crystal, space group, case, method, average volume per atom [Å³/atom]
TaAgCu2, I4/mmm, -, r2SCAN meta-GGA, 14
cubic FeMoTi₆, #200, -, DFT (PBEsol), 15
Mo2RhNi, Pmmn, -, SevenNet-0 (machine-learned potential), 14
rhombohedral AsNSc₂, #166, -, r2SCAN meta-GGA, 15
monoclinic GeSSe, #12, -, rev-vdW-DF2, 27
tetragonal ordered Ge₀.₂₅Si₀.₇₅, #122, -, GFN1-xTB (tight binding), 23
hexagonal Cu₃Ir, #194, -, DFT (PBEsol), 12
orthorhombic OTi₂Zn, #63, -, DFT (PBEsol), 12
orthorhombic ordered MgSn₀.₅Ge₀.₅O₃, #38, superlattice with 2/2 periodicity, r2SCAN meta-GGA, 10
monoclinic Ba₂BrCINP, #8, superlattice with 1/1 periodicity, DFT (PBEsol), 32
hexagonal GeSiY, #191, superlattice with 2/2 periodicity, r²SCAN+D3(BJ)+SOC, 20
MgZn3Hg2TeSSe4, Cm, 1 + 1 superlattice, PET-OMAD-S (machine-learned potential), 25